Ti2NbCN2 (space group Immm), (001) surface, 4.6 Å film by PBE → density of states within about 0.2 eV of the Fermi level 0.446 states/eV per atom
nickel monoaluminide(10$\bar{1}$0) (space group R$\bar{3}$m), 4.7-Å-thick slab by PBEsol → density of states within about 0.2 eV of the Fermi level 0.703 states/eV per atom
NiNb$_2$S$_5$ (space group Cmcm), sheet, 2-layer slab by PBE+D3(BJ) → density of states within about 0.2 eV of the Fermi level 0.219 states/eV per atom
Cr$_2$CN(0001) (space group P$\bar{3}$m1), 8.1-Å-thick slab by WC → density of states within about 0.2 eV of the Fermi level 0.689 states/eV per atom, largest spin moment on one atom 0.000 μB
L12 Ni3Fe (space group Pm-3m) by PBE → density of states within about 0.2 eV of the Fermi level 0.727 states/eV per atom, mean Fermi velocity 3.348 10⁵ m/s, spin polarisation near the Fermi level -59.65 %, largest spin moment on one atom 2.940 μB [measured: ordered moment 2.97 μB (Cu3Au type (L1_2), for Fe, 298 K, neutron diffraction and magnetization)]
InGaNSb(11$\bar{2}$0) (space group P3m1), 5.8-Å-thick slab by PBEsol (remark: doubtful) → density of states within about 0.2 eV of the Fermi level 0.077 states/eV per atom
W$_4$GaS$_8$(001) (space group F$\bar{4}$3m), 4.9-Å-thick slab by revPBE → density of states within about 0.2 eV of the Fermi level 0.383 states/eV per atom
TiCuAl$_2$(100) (space group Pmn2$_1$), 8.2-Å-thick slab by PBE → density of states within about 0.2 eV of the Fermi level 0.728 states/eV per atom
NaO2 (space group Pnnm), (010) surface, 8.3 Å film by PBEsol → density of states within about 0.2 eV of the Fermi level 1.163 states/eV per atom
Ni2Cu5 (space group C2/m), (100) surface, 4.1 Å film by r2SCAN → density of states within about 0.2 eV of the Fermi level 0.791 states/eV per atom
ZrTiSi$_2$(100) (space group Pmn2$_1$), 7.4-Å-thick slab by PBE → density of states within about 0.2 eV of the Fermi level 0.600 states/eV per atom
TaGeC$_2$(10$\bar{1}$0) (space group P6$_3$mc), 8.4-Å-thick slab by PBE → density of states within about 0.2 eV of the Fermi level 0.301 states/eV per atom